First-principles data

Formula  Method  Remark  Bond dissociation energy at 0 K [eV]
gas-phase dissociation Te(OH)(OEt) → Te(OEt) + OH  PBE0-D3(BJ)//ωB97X-D3(BJ)  not checked against measurements  2.77